Calculated properties

Hf substituting for Cu in La2CuO4 in Cmce (1 in 4) was studied in HSE, where its DOS within ~0.4 eV of E_F equals 0.088 states/eV per atom.
Within HSE, S_N (site 6 of 6) in HfTa3N6 in P21/m, monoclinic (1 out of 24) is found to have a DOS within ~0.4 eV of E_F of 0.176 states/eV per atom.
O_i^{0} in W4Cr5 in I4/mmm, tetragonal (simulation box of 27 atoms) was studied in r²SCAN, where its DOS within ~0.4 eV of E_F equals 0.670 states/eV per atom.
K3ZnF6 in P-1, triclinic was studied in HSE, where its DOS within ~0.4 eV of E_F equals 0.374 states/eV per atom.
Within GGA-PBEsol, V_Ge^{0} in Mn3Ge in I4/mmm, tetragonal (simulation box of 32 atoms) is found to have a DOS within ~0.4 eV of E_F of 0.838 states/eV per atom, a spin polarisation near the Fermi level of -38.91 %, a net spin magnetisation per cell of 10.37 μ_B and a maximum local spin moment of 2.722 μ_B.
Sc8As3Te4S in R-3m, rhombohedral was studied in GGA-PBEsol, where its DOS within ~0.4 eV of E_F equals 0.458 states/eV per atom.
YCu4Ga8 in C2/m, monoclinic was studied in BEEF-vdW, where its DOS within ~0.4 eV of E_F equals 0.292 states/eV per atom.
Zr2Cu3Al in Fmmm, orthorhombic was studied in AM05, where its DOS within ~0.4 eV of E_F equals 0.603 states/eV per atom.
Within r2SCAN+rVV10, Nb_Sr in cubic SrFeO3 (1 out of 8) is found to have a DOS within ~0.4 eV of E_F of 0.216 states/eV per atom, a net spin magnetisation per cell of 34.55 μ_B and a maximum local spin moment of 3.622 μ_B.
W_Ta in Ta3Fe in Pm-3n, cubic (1 out of 24) was studied in GGA-PBEsol, where its DOS within ~0.4 eV of E_F equals 0.729 states/eV per atom.
A neutral Pt vacancy (next to 2 Hf, 8 Pt and 2 Sc) in ScHfPt6 in P4/mmm (32-atom cell) was studied in HSE, where its DOS within ~0.4 eV of E_F equals 0.317 states/eV per atom.
Within GGA-PBEsol, LiPtIn2 in Fm-3m is found to have a DOS within ~0.4 eV of E_F of 0.232 states/eV per atom.
Within HISS, Ti12AgZn3 in P4/mmm, tetragonal is found to have a DOS within ~0.4 eV of E_F of 0.824 states/eV per atom.
PbO2 in Pnma, orthorhombic was studied in GGA-PBEsol, where its DOS within ~0.4 eV of E_F equals 0.571 states/eV per atom.
Vanadium on the Pd site in kotulskite (PdTe) (1 out of 16) was studied in r²SCAN, where its DOS within ~0.4 eV of E_F equals 0.545 states/eV per atom, its spin polarisation near the Fermi level equals 6.67 %, its net spin magnetisation per cell equals 2.886 μ_B and its maximum local spin moment equals 2.448 μ_B.
V_Ag^{0} in MgAg3Ga3 in R-3, rhombohedral (simulation box of 28 atoms) was studied in HSE12s, where its DOS within ~0.4 eV of E_F equals 0.237 states/eV per atom.